With r²SCAN+rVV10, we obtain for SbBr (space group P21/m) an E_form of -0.40 eV per atom.
Calculations on Co3Rh8Ga5 (space group #221) with r2SCAN yield an E_form of -0.47 eV per atom.
Calculations on Lu2Zn2O5 (space group I41/a) with r2SCAN yield an E_form of -2.80 eV per atom.
Measurements on NiSe (phase not stated) find a formation enthalpy of -14.1 kcal/mol (298 K). With r²SCAN+rVV10, we obtain for NiSe (space group #129) an E_form of -0.26 eV per atom.
Calculations on BaTi3Ga5 (space group #51) with r2SCAN yield an E_form of -0.48 eV per atom.
Calculations on RuIr2O7 (space group #15) with r²SCAN+rVV10 yield an E_form of -0.93 eV per atom.
With r²SCAN+rVV10, we obtain for Ir2OS3 (space group #1) an E_form of -0.59 eV per atom.
With r2SCAN, we obtain for Mo2Mn3Si (space group P63/mmc) an E_form of -0.15 eV per atom.
With r2SCAN, we obtain for Mn2Co4Ga (space group #99) an E_form of -0.18 eV per atom.
Calculations on MgHfMn2 (space group P1) with r2SCAN yield an E_form of -0.11 eV per atom.
Calculations on LiMnOs3 (space group Pbcm) with r2SCAN yield an E_form of 0.02 eV per atom.
With r²SCAN+rVV10, we obtain for Cu4(SO4)Te (space group #1) an E_form of -0.66 eV per atom.